DFT results

CHCHCCCH2CHC adsorbed on the Ir(111) surface | rev-vdW-DF2 | shortest bond from adsorbate C to surface Ir 1.95 Å | longest C-C bond length within the adsorbate 1.51 Å